W(110) (clean surface), MoCl5 adsorbed on a full inhibitor layer of aniline (bound by aniline → C6H6N* + ½ H2; 2.7 per nm²), lateral cell area: 1.48 nm² by r2SCAN+rVV10 (remark: the inhibitors move aside, over an unknown barrier) -> d_min(Cl_molecule–W_surface) 2.46 Å, d_min(Mo_molecule–W_surface) 2.69 Å, height of the precursor's Mo relative to the undisturbed layer's topmost non-H atom -2.6 Å, total Bader charge of the adsorbed molecule -2.01 e